We ran r2SCAN-D4//ωB97X-D3(BJ) on the gas-phase ion-pair formation e⁻ + InH3(NCMe) → InH3⁻ + MeCN⁺ + e⁻ (NCMe: acetonitrile) (remark: not checked against measurements) and found that its E<sub>th</sub> (thermochemical, 0 K) is 11.58 eV.
We ran B2GP-PLYP-D3(BJ)//ωB97X-D3(BJ) on the electron-attachment-induced cleavage of vapor-phase TiH<sub>2</sub>Cl into neutral TiHCl and the atomic hydrogen anion (remark: not checked against measurements) and found that its E<sub>th</sub> (thermochemical, 0 K) is 1.93 eV.
We ran ωB97M-V//ωB97X-D3(BJ) on the gas-phase dissociative electron attachment e⁻ + SiH2FCl → SiH2F⁻ + Cl (remark: not checked against measurements) and found that its E<sub>th</sub> (thermochemical, 0 K) is 3.41 eV.
We ran B2GP-PLYP-D3(BJ)//ωB97X-D3(BJ) on the gas-phase ion-pair formation e⁻ + SnCl3(O2CH) → SnCl3⁻ + O2CH⁺ (rearranged) + e⁻ (remark: not checked against measurements) and found that its E<sub>th</sub> (thermochemical, 0 K) is 6.96 eV.
When the gas-phase ion-pair formation e⁻ + GaMe2(OSiH3) → GaMe2⁺ + SiH3O⁻ + e⁻ is calculated with CCSD(T)//ωB97X-D3(BJ) (remark: not checked against measurements), the E<sub>th</sub> (thermochemical, 0 K) is 7.76 eV.
When the gas-phase dissociative ionization e⁻ + MgI2 → MgI + I⁺ + 2 e⁻ is calculated with r2SCAN-D4//ωB97X-D3(BJ) (remark: not checked against measurements), the E<sub>th</sub> (thermochemical, 0 K) is 13.72 eV.
We ran PBE0-D3(BJ)//ωB97X-D3(BJ) on the gas-phase dissociative electron attachment e⁻ + GaMe(OH)2 → Ga(OH)2⁻ + CH3 (remark: not checked against measurements) and found that its E<sub>th</sub> (thermochemical, 0 K) is 1.19 eV.
When the gas-phase dissociative electron attachment e⁻ + BHMeCl → BHMe + Cl⁻ is calculated with r2SCAN-D4//ωB97X-D3(BJ) (remark: not checked against measurements), the E<sub>th</sub> (thermochemical, 0 K) is 1.67 eV.
When the gas-phase ion-pair formation e⁻ + BCl2(NEtMe) → BCl2⁻ + NEtMe⁺ (rearranged) + e⁻ is calculated with r2SCAN-D4//ωB97X-D3(BJ) (remark: not checked against measurements), the E<sub>th</sub> (thermochemical, 0 K) is 9.21 eV.
When SnO(OH)⁻ formation through loss of neutral OH in DEA to gaseous SnO(OH)<sub>2</sub> is calculated with CCSD(T)//ωB97X-D3(BJ) (remark: not checked against measurements), the E<sub>th</sub> (thermochemical, 0 K) is 0.18 eV.
We ran ωB97M-V//ωB97X-D3(BJ) on e⁻ + HOCH<sub>2</sub>CH<sub>2</sub>OH → [CH<sub>2</sub>OH]⁻ + CH<sub>2</sub>OH (DEA, gas phase) (parent molecule: ethylene glycol) (remark: not checked against measurements) and found that its E<sub>th</sub> (thermochemical, 0 K) is 3.79 eV.
When the gas-phase dissociative electron attachment e⁻ + In(OH)2 → In(OH)⁻ + OH is calculated with CCSD(T)//ωB97X-D3(BJ) (remark: not checked against measurements), the E<sub>th</sub> (thermochemical, 0 K) is 1.63 eV.
When the SiHFCl + F⁺ + 2e⁻ channel in the electron ionization of gas-phase SiHF<sub>2</sub>Cl is calculated with CCSD(T)//ωB97X-D3(BJ) (remark: not checked against measurements), the E<sub>th</sub> (thermochemical, 0 K) is 24.21 eV.
When the gas-phase DEA channel AlH<sub>2</sub>(CF<sub>3</sub>) + e⁻ → AlH<sub>2</sub> + CF<sub>3</sub>⁻ is calculated with PBE0-D3(BJ)//ωB97X-D3(BJ) (remark: not checked against measurements), the E<sub>th</sub> (thermochemical, 0 K) is 1.66 eV.
When the reaction Ir(PF<sub>3</sub>)<sub>4</sub>(g) + e⁻ → Ir(PF<sub>3</sub>)<sub>3</sub>(g) + PF<sub>3</sub>⁺(g) + 2e⁻ is calculated with r2SCAN-D4//ωB97X-D3(BJ) (remark: not checked against measurements), the E<sub>th</sub> (thermochemical, 0 K) is 12.92 eV.
We ran CCSD(T)//ωB97X-D3(BJ) on the gas-phase dissociative electron attachment e⁻ + SiH2(NHtBu) → SiH(NHtBu)⁻ + H (remark: not checked against measurements) and found that its E<sub>th</sub> (thermochemical, 0 K) is 2.11 eV.
When the gas-phase dissociative ionization e⁻ + SiCl2(py) → SiCl2 + pyridine⁺ + 2 e⁻ (py: pyridine) is calculated with ωB97M-V//ωB97X-D3(BJ) (remark: not checked against measurements), the E<sub>th</sub> (thermochemical, 0 K) is 10.12 eV.
We ran r2SCAN-D4//ωB97X-D3(BJ) on the gas-phase dissociative ionization e⁻ + Co(C2Me2)(CO)(NO) → Co(C2Me2)(NO) + CO⁺ + 2 e⁻ (C2Me2: 2-butyne) (remark: not checked against measurements) and found that its E<sub>th</sub> (thermochemical, 0 K) is 15.89 eV.
When the gas-phase dissociative electron attachment e⁻ + GaCl2(NHtBu) → GaCl(NHtBu) + Cl⁻ is calculated with r2SCAN-D4//ωB97X-D3(BJ) (remark: not checked against measurements), the E<sub>th</sub> (thermochemical, 0 K) is 0.69 eV.
When the gas-phase ion-pair formation e⁻ + SiF3(NHMe) → SiF3⁻ + NHMe⁺ (rearranged) + e⁻ is calculated with B2GP-PLYP-D3(BJ)//ωB97X-D3(BJ) (remark: not checked against measurements), the E<sub>th</sub> (thermochemical, 0 K) is 8.41 eV.
When the gas-phase dissociative electron attachment e⁻ + GeH3(NHMe) → GeH2(NHMe) + H⁻ is calculated with CCSD(T)//ωB97X-D3(BJ) (remark: not checked against measurements), the E<sub>th</sub> (thermochemical, 0 K) is 2.72 eV.
We ran PBE0-D3(BJ)//ωB97X-D3(BJ) on the gas-phase dissociative ionization e⁻ + ZrCp(NH2)2 → ZrCp(NH2) + NH2⁺ + 2 e⁻ (remark: not checked against measurements) and found that its E<sub>th</sub> (thermochemical, 0 K) is 15.29 eV.
When the gas-phase dissociative electron attachment e⁻ + MoOCl(OiPr) → MoOCl⁻ + OiPr is calculated with ωB97M-V//ωB97X-D3(BJ) (remark: not checked against measurements; a ground state's spin is unsure), the E<sub>th</sub> (thermochemical, 0 K) is 2.66 eV.
We ran r2SCAN-D4//ωB97X-D3(BJ) on the gas-phase dissociative ionization e⁻ + GaBr3(py) → GaBr3⁺ + pyridine + 2 e⁻ (py: pyridine) (remark: not checked against measurements) and found that its E<sub>th</sub> (thermochemical, 0 K) is 11.62 eV.
We ran B2GP-PLYP-D3(BJ)//ωB97X-D3(BJ) on neutral loss of NH<sub>2</sub> on electron ionization of gaseous ZrCl(NH<sub>2</sub>)<sub>3</sub> (products: ZrCl(NH<sub>2</sub>)<sub>2</sub>⁺ + NH<sub>2</sub> + 2 e⁻) (remark: not checked against measurements) and found that its E<sub>th</sub> (thermochemical, 0 K) is 10.69 eV.
We ran r2SCAN-D4//ωB97X-D3(BJ) on the gas-phase dissociative ionization e⁻ + Ge(NMe2)3 → Ge(NMe2)2 + NMe2⁺ + 2 e⁻ (remark: not checked against measurements; a ground state's spin is unsure; the ion is taken intact, though it has a lower isomer) and found that its E<sub>th</sub> (thermochemical, 0 K) is 9.65 eV.
When the gas-phase dissociative ionization e⁻ + GaH(OEt) → GaH⁺ + OEt + 2 e⁻ is calculated with B2GP-PLYP-D3(BJ)//ωB97X-D3(BJ) (remark: not checked against measurements; a structure keeps a stray imaginary mode), the E<sub>th</sub> (thermochemical, 0 K) is 10.77 eV.
We ran B2GP-PLYP-D3(BJ)//ωB97X-D3(BJ) on the gas-phase dissociative ionization e⁻ + MoCp2Br2 → MoCpBr2⁺ + Cp + 2 e⁻ (remark: not checked against measurements) and found that its E<sub>th</sub> (thermochemical, 0 K) is 10.28 eV.
We ran PBE0-D3(BJ)//ωB97X-D3(BJ) on the gas-phase DEA channel CF<sub>3</sub>CN + e⁻ → CF<sub>3</sub> + CN⁻ (parent molecule: trifluoroacetonitrile) (remark: not checked against measurements) and found that its E<sub>th</sub> (thermochemical, 0 K) is 0.97 eV.
When the gas-phase dissociative ionization e⁻ + WO2H(OiPr) → W(O)H(OiPr) + O⁺ + 2 e⁻ is calculated with ωB97M-V//ωB97X-D3(BJ) (remark: not checked against measurements), the E<sub>th</sub> (thermochemical, 0 K) is 21.07 eV.
We ran B2GP-PLYP-D3(BJ)//ωB97X-D3(BJ) on the gas-phase dissociative ionization e⁻ + CoCp(CO)(PH3) → CoCp(CO) + PH3⁺ + 2 e⁻ (remark: not checked against measurements; the double hybrid and the other functionals disagree) and found that its E<sub>th</sub> (thermochemical, 0 K) is 11.75 eV.
We ran ωB97M-V//ωB97X-D3(BJ) on dissociative ionization of gas-phase C<sub>2</sub>F<sub>5</sub>Cl by electron impact to give CF<sub>3</sub>CFCl⁺ + F + 2e⁻ (parent molecule: chloropentafluoroethane) and found that its E<sub>th</sub> (thermochemical, 0 K) is 13.85 eV.